Calculated properties

crystal & symmetry & case & observed & functional & result \\
\hline
YPt4Ag & F-43m & - & - & DFT-PBEsol & ρ_calc 15.56 g/cm³; ⟨d_NN⟩ 2.787 Å; a-axis lattice constant 7.471 Å; mean distance d_avg of the 16 nearest atoms from the Y site 3.133 Å \\
Lu5Sb3S & P6_3/mcm & - & - & DFT-r2SCAN & ρ_calc 9.960 g/cm³; ⟨d_NN⟩ 2.922 Å; a-axis lattice constant 8.767 Å; unit-cell parameter c 6.374 Å; d_avg (Lu site to first-shell neighbours) 3.030 Å \\
IrLiRbCl6 & P-31c & - & - & DFT-r2SCAN & ρ_calc 3.241 g/cm³; ⟨d_NN⟩ 2.459 Å; a-axis lattice constant 6.315 Å; unit-cell parameter c 14.76 Å \\
HgRuBa2N & P4/mmm & - & - & DFT-r2SCAN & ρ_calc 7.594 g/cm³; ⟨d_NN⟩ 2.622 Å; a-axis lattice constant 5.814 Å; unit-cell parameter c 3.820 Å; mean distance d_avg of the 22 nearest atoms from the Hg site 4.008 Å \\
Ni7V & I4/mmm & - & - & DFT-PBEsol & ρ_calc 9.094 g/cm³; ⟨d_NN⟩ 2.447 Å; a-axis lattice constant 3.493 Å; unit-cell parameter c 13.82 Å; mean distance d_avg of the 12 nearest atoms from the Ni site 2.462 Å \\
NiCsO2 & Cmcm & ↑↓↑↓ spin stacking of (010) planes & - & DFT-r2SCAN & ρ_calc 4.255 g/cm³; ⟨d_NN⟩ 2.102 Å \\
NiCu4Al2 & I4mm & - & - & DFT-PBEsol & ρ_calc 7.112 g/cm³; ⟨d_NN⟩ 2.477 Å; a-axis lattice constant 3.049 Å; unit-cell parameter c 18.42 Å; mean distance d_avg of the 12 nearest atoms from the Ni site 2.585 Å \\
PtVS4 & P2/m & - & - & rev-vdW-DF2 & ρ_calc 5.737 g/cm³; ⟨d_NN⟩ 2.383 Å; a-axis lattice constant 5.277 Å; unit cell dimension b 3.421 Å; unit-cell parameter c 6.000 Å; lattice parameter β (conventional cell) 90.04 ° \\
AgBaPSe4 & I-4 & - & - & DFT-HSE06 & ρ_calc 4.160 g/cm³; ⟨d_NN⟩ 2.418 Å; a-axis lattice constant 7.453 Å; unit-cell parameter c 8.509 Å; d_avg (Se site to first-shell neighbours) 2.208 Å \\
Pd3InSn2 & P-6m2 & - & - & DFT-r2SCAN & ρ_calc 9.061 g/cm³; ⟨d_NN⟩ 2.777 Å \\
CaSiSe3 & Pm-3m & - & - & DFT-r2SCAN & ρ_calc 4.323 g/cm³; ⟨d_NN⟩ 2.650 Å; a-axis lattice constant 4.894 Å; mean distance d_avg of the 2 nearest atoms from the Se site 2.447 Å \\
GeSSe & P63mc & - & GeSSe (α): density = 4 g/cm³ & r2SCAN+rVV10 & ρ_calc 4.758 g/cm³; ⟨d_NN⟩ 2.469 Å; a-axis lattice constant 3.504 Å; unit-cell parameter c 12.05 Å; mean distance d_avg of the 6 nearest atoms from the Ge site 2.482 Å \\
Na2SiS3 & Cmc2_1 & - & - & DFT-HSE06 & ρ_calc 1.960 g/cm³; ⟨d_NN⟩ 2.336 Å; a-axis lattice constant 12.96 Å; unit cell dimension b 7.670 Å; unit-cell parameter c 5.801 Å; mean distance d_avg of the 4 nearest atoms from the Na site 2.828 Å \\
MoWNbTe6 & P3m1 & - & - & r2SCAN+rVV10 & ρ_calc 8.011 g/cm³; ⟨d_NN⟩ 2.748 Å; a-axis lattice constant 3.595 Å; unit-cell parameter c 21.08 Å; mean distance d_avg of the 3 nearest atoms from the Te site 2.748 Å \\
GaCo4Mn3 & Cmmm & - & - & DFT-r2SCAN & ρ_calc 8.455 g/cm³; ⟨d_NN⟩ 2.462 Å \\
tantalum monosulfide (TaS) & I4_1md & - & TaS (phase not stated): density = 9.2 g/cm³ & DFT-r2SCAN & ρ_calc 11.51 g/cm³; ⟨d_NN⟩ 2.502 Å; a-axis lattice constant 3.313 Å; unit-cell parameter c 11.20 Å; mean distance d_avg of the 6 nearest atoms from the Ta site 2.514 Å \\